Calculated properties

With GGA-PBE, we obtain for nickel-site zinc (site 1 of 2) in InSbNi2O6 [R3, no. 146] (Zn doping level: 12.5%) (remark: not the ground state) a calculated HOMO-LUMO gap of 0.087 eV. Calculations on a neutral germanium-site vacancy (site 7 of 7) in Ge7Si5 [Cm, no. 8] (calculated in a cell of 36 atoms) with AM05 yield a calculated HOMO-LUMO gap of 0.000 eV. With GGA-PBE, we obtain for intermetallic CsAl3 [F222, no. 22] a calculated HOMO-LUMO gap of 0.000 eV. Calculations on oxygen-site nitrogen in rutile tin(IV) oxide [P4_2/mnm, no. 136] (25% N-doped, under +3% (001) epitaxial strain) with DFT-LDA (remark: doubtful) yield a calculated HOMO-LUMO gap of 0.018 eV. With GGA-PBEsol, we obtain for selenium-site phosphorus in hafnium(IV) selenide [P-3m1, no. 164] (5.56% P-doped, under -1% (0001) epitaxial strain) a calculated HOMO-LUMO gap of 0.000 eV. With HSEsol, we obtain for a neutral bismuth-site vacancy (site 6 of 6) in Bi6Te5Se [P3m1, no. 156] (calculated in a cell of 36 atoms) (remark: doubtful: the moment doesn't fit the electron count, so bands are partly filled on this k-mesh) a calculated HOMO-LUMO gap of 0.000 eV, a total spin moment ms of the cell of 0.502 μB and a maximum local spin moment of 0.091 μB. With PBE0@PBE, we obtain for silicon-site antimony in sinoite (disilicon dinitride oxide) (1 of 12 replaced) a calculated HOMO-LUMO gap of 2.330 eV, a total spin moment ms of the cell of 1 μB and a maximum local spin moment of 0.193 μB. Calculations on oxygen-site chlorine (site 1 of 2) in titanium oxide (Ti3O) [P-31c, no. 163] (1 of 12 replaced) with r²SCAN yield a calculated HOMO-LUMO gap of 0.000 eV.